DFT results

At the DFT-HSE06 level, SnS (space group Cmcm) shows a calculated monolayer energy gap of 2.08 eV.
At the DFT-r2SCAN level, a silicon-on-zirconium substitution adjacent to a silicon-on-zirconium substitution in monoclinic ZrO2 (remark: some electrons of Si_Zr–Si_Zr(-2) may be the host's own) shows a (2-/0) defect level above the top of the valence band of 4.05 eV.
According to DFT-HSE06, a zirconium-on-gallium substitution adjacent to an aluminum-on-gallium substitution in β-Ga2O3 (space group C2/m) (remark: shallow levels aren't counted) has a most favorable charge state for all EF from VBM to CBM of 1 e.
At the DD-RSH-CAM level, a fluorine-on-sulfur substitution in 2H-WS2 (space group P63/mmc) shows a (0/+) defect level above the top of the valence band of 0.59 eV, a (0/+) defect level below the bottom of the conduction band of 1.11 eV, a (-/0) defect level above the top of the valence band of 1.58 eV and a (-/0) defect level below the bottom of the conduction band of 0.13 eV.
According to r²SCAN on a learned potential's paths, hydrogen vacancy (V_H) diffusion in CeNiSnH (space group Pnma) (path: the easiest that leads in all three directions) has a migration barrier Em for 3D percolation of 1.19 eV.
At the DFT-r2SCAN level, the (102) TbCuS2 surface (space group P21/c) (outermost layer Cu, subsurface Tb) (remark: 4f levels left out) shows an azimuthally averaged tensile surface stress of 0.4 N/m.
At the DFT-r2SCAN level, the (112) surface of ThPt2Ge2 (space group P4/nmm) (ending in PtGe over Th2Pt2Ge2) shows a work function Φ of 4.06 eV.
At the DFT-r2SCAN level, the (100) TaW surface (space group P4/nmm) (outermost layer a half-occupied layer of TaW, subsurface TaW) shows an azimuthally averaged tensile surface stress of 3.3 N/m.